Calculated properties

ωB97X-D3(BJ) run on transition state for the gas-phase protolysis reaction Ru(NH2)Cl3 + NH3 → Ru(NH2)2Cl2 + HCl, reaction path with spin multiplicity 1 finished: magnitude of the imaginary frequency = 656 cm-1, total Hirshfeld charge on the first reactant's atoms = -0.08 e